Calculated properties

Crystal  Symmetry  Case  Functional  Remark  E_vac − E_CBM [eV]  experiment
As4P3Br3  -  neutral phosphorus vacancy (site 2 of 3) in a sheet, supercell of 30 atoms  PBE  doubtful  4.84  -
SnSi2Ge3  P3m1  (11-20) surface, 4.1 Å film, hydrogen-capped  LDA  -  2.83  -
monoclinic WZnO4 (001)  -  5.0 Å thick layer  PBE  -  3.99  -
beta-AlGaO3  C2/m  (100) surface, 5.9 Å film  PBE  -  3.88  -
M'-TaYO4 (010)  P2/c, No. 13  5.4 Å thick layer  PBEsol  -  3.01  -
ordered In0.5Al0.5BSb2 (010)  Cm, No. 8  8.1 Å thick layer  PBEsol  -  4.38  -
alpha-SnS (110)  Pnma, No. 62  5.7 Å thick layer  PBE  -  4.33  SnS (Pnma): electron affinity = 3.65 eV (single crystal, 300 K, XPS and IPES)
ordered LiTa0.5Nb0.5O3 (11-20)  R-3, No. 148  5.2 Å thick layer  PBEsol  -  3.55  -
Ti2HfSi3C6 (010)  Cm, No. 8  9.7 Å thick layer  PBEsol  -  3.76  -
AgSrSeF (100)  P4/nmm, No. 129  6.3 Å thick layer  HSE06@PBE  -  2.89  -
double perovskite WNiSr2O6 (100)  I4/m, No. 87  11.2 Å thick layer  PBE  not the ground state  4.66  -
CaC2  I4/mmm  (001) surface, 15.8 Å film  LDA  -  4.80  -
TlGaTe2  I4/mcm  (101) surface, 10.5 Å film  PBE  -  4.11  -
GaIn2Sb2As (010)  Cm, No. 8  6.7 Å thick layer  HSE06+D3(BJ)  -  4.19  -
Ga3As2Sb  Imm2  (100) surface, 8.2 Å film  HSE06@PBE  -  3.68  -
tetragonal WO3 (100)  P4/ncc, No. 130  13.2 Å thick layer  LDA  -  7.70  WO3 (P21/c): electron affinity = 6.4 eV
GaIn5Se6  Cm, No. 8  atomically thin sheet, 2 ML  PBE+D3  doubtful  4.54  -
ordered Ge0.75Si0.25 (11-20)  P3m1, No. 156  hydrogen-terminated film, 9.9 Å thick  HSE06  -  3.12  -
CrCuF4 (100)  Cmmm, No. 65  6.8 Å thick layer  PBEsol  doubtful  5.70  -
InBiSb2Te6  Cm, No. 8  atomically thin sheet, 2 ML  PBE+D3(BJ)  doubtful  4.52  -
SnSSe  C2/m  sheet, 3 layers  PBE0@PBE  -  4.72  -
w-BN (10-10)  P63mc, No. 186  8.8 Å thick layer  PW91  -  2.63  BN (cubic, F-43m): electron affinity = -0.3 eV
ordered Mg0.8Zn0.2O (110)  I4/mmm, No. 139  8.5 Å thick layer  revPBE+D3(BJ)  -  1.63  -
AgP2  P21/c  (001) surface, 14.2 Å film  LAK  -  4.99  -
chalcopyrite GaAgS2 (110)  -  6.1 Å thick layer  r²SCAN  -  3.81  -
zinc-blende InN (110)  -  8.9 Å thick layer  PBE  -  4.76  InN (P63mc): electron affinity = 5.8 eV
CdPbTe2 (11-20)  R-3m, No. 166  8.8 Å thick layer  PBEsol  -  4.26  -
ordered In0.5Ga0.5S  R3m, No. 160  atomically thin sheet, 4 ML  PBE+D3(BJ)  doubtful  5.35  -
In2SeS  P3m1  sheet, 1 layer  HSE06@PBE  doubtful  4.33  -
Sn4C3Ge  R3m  (11-20) surface, 3.8 Å film  PBE+D3(BJ)  -  4.34  -
GeBiScTe4  -  sheet  PBEsol  doubtful  4.81  -
LiInSe2  Pna21  (010) surface, 4.3 Å film  PBE+D3  -  3.94  -